In the lab, InN (P63mc) shows a band gap of 0.7 eV (300 K, direct).
Task: estimate the hybrid DFT (HSE06) result for w-InN.
Answer: calculated direct band gap 0.709 eV

Task: estimate the DFT (PBEsol) result for Cs4CdAsP (R3m).
Answer: calculated direct band gap 0.997 eV